Computed values

HSE06 on r2SCAN geometries gives an O atom (bonded to 2 In, 1 Ga and 1 Zn; 3.68 Å from the defect) at an O vacancy holding one H (charge -1; as H on metal; the missing O was bonded to 2 Ga and 1 Zn; nearest metals Zn at 1.5 Å, Ga at 1.7 Å, Ga at 2.1 Å, In at 3.3 Å and In at 3.8 Å) in underdense amorphous InGaZnO₄ of density 5.24 g/cm³ (remark: such values missed their lab check; a learned potential made the glass; metals trap two of the electrons, and in HSE06 such forms are almost never as stable as charge +1) a NQCC C_Q for ¹⁷O of -2.32 MHz.